DFT results

TiCoSb(110) on cubic GeTe(110) was studied in r²SCAN+rVV10, where its work of separation equals 2.03 J/m², its shortest distance across equals 2.46 Å and its interface dipole equals -0.517 eV.
P63/mmc Ti3AlC2(0001) on I4/mmm Sr2TiO4(001) was studied in r²SCAN+rVV10 (remark: this method failed a lab check: work of separation), where its work of separation equals 1.83 J/m².
TiP (P6_3/mmc, hexagonal) was studied in r2SCAN, where its shear modulus equals 98 GPa and its Young's modulus equals 241 GPa.
HgI2(001) on hexagonal CdS(11-20) was studied in r²SCAN+rVV10, where its work of separation equals 0.173 J/m², its shortest distance across equals 3.48 Å and its interface dipole equals -0.229 eV.
Within r²SCAN+rVV10 with HSE06 band edges, I4/mmm VNi3(112) on F-43m GaN(110) (remark: this method failed a lab check: a barrier's change between two metals on one substrate) is found to have an electron barrier of 0.720 eV and a hole barrier of 2.28 eV.
Hf5Te4(110) on HfRu(110) was studied in r²SCAN+rVV10, where its work of separation equals 2.09 J/m², its shortest distance across equals 2.76 Å and its contact potential equals -0.935 eV.
Within r²SCAN+rVV10 with HSE06 band edges, Ba2SnO4(001) with a SrS(100) overlayer is found to have a valence offset (film less substrate) of 1.57 eV and a conduction offset (film less substrate) of 0.567 eV.
GaAs0.5625Sb0.4375/In0.125Al0.875As0.625Sb0.375 on InP(110) was studied in HSE06 + SOC, where its electron barrier from the first layer into the second equals 0.510 eV, its hole barrier from the first layer into the second equals 0.399 eV, its computed first layer's gap equals 0.653 eV and its computed second layer's gap equals 1.56 eV.
Immm Na2PtO2(010) on Pnnm CaCl2(110), fit 2 was studied in r²SCAN+rVV10 with HSE06 band edges, where its valence offset (film less substrate) equals 2.37 eV and its conduction offset (film less substrate) equals -1.48 eV.
Within HSE06 + SOC, In0.0625Ga0.9375As/In0.1875Ga0.8125As on GaAs(001) is found to have an electron barrier from the first layer into the second of -0.108 eV, a hole barrier from the first layer into the second of -0.0486 eV, a computed first layer's gap of 1.19 eV and a computed second layer's gap of 1.03 eV.
Within r²SCAN+rVV10, Bi3CuTi5 (P6_3/mcm, hexagonal) is found to have a volume of 18.5 Å³ per atom.
the amorphous Al0.5B0.5O0.6N0.6–GaN interface was studied in r²SCAN with hybrid band edges (remark: a learned potential made the glass; this method failed a lab check: barrier for electrons), where its electron barrier equals 2.90 eV.